First-principles data

RPBE predicts that a (131) slab of YCoSi2 (Cmcm) has a DFT (RPBE) adsorption energy for N* of -0.78 eV.
DFT (r2SCAN) gives Li6GaAl(O2)8 (C2/m) an E_form of -1.19 eV atom⁻¹.
DFT (PBEsol) gives ScNi4Sb2 (P4_2/mnm) an average volume per atom of 15.0 Å³ per atom.
hybrid DFT (HSE06) gives K2ZnCoO4 (Pc) a calculated band-gap energy of 2.96 eV.
DFT (r2SCAN) predicts that SrSi4O9 (P2_1) has a calculated band-gap energy of 5.44 eV.
r2SCAN+rVV10 predicts that As2Te3 (Pnma) has an E_form of 0.01 eV atom⁻¹. Measurements on As2Te3 (C2/m) find a formation enthalpy of -9 kcal/mol (298 K).
DFT (r2SCAN) predicts that Rb2Ti2O5 (C2/m) has a net magnetization of 0.00 Bohr magnetons per atom.
DFT (r2SCAN) predicts that BaGeAs2 (I-42d) has an average volume per atom of 28.5 Å³ per atom.
DFT (r2SCAN) gives Na3Sr2Ca2In3O10 (C2/m) a net magnetization of 0.00 Bohr magnetons per atom.
hybrid DFT (HSE06) predicts that Zn2NF (Pna2_1) has a calculated lowest direct bandgap of 2.55 eV, a density of 4.98 g/cm³ and an energy relative to competing phases of 39 meV atom⁻¹.
r2SCAN+rVV10 gives Li2ZnSe2 (Pmm2) an average volume per atom of 19.5 Å³ per atom.
DFT (r2SCAN) predicts that Sr3Rh2 (P4/mbm) has a density of 5.42 g/cm³, an energy relative to competing phases of 118 meV atom⁻¹, a cohesive energy E_c of 3.35 eV atom⁻¹ and a density of states at the Fermi level of 0.34 per eV per atom.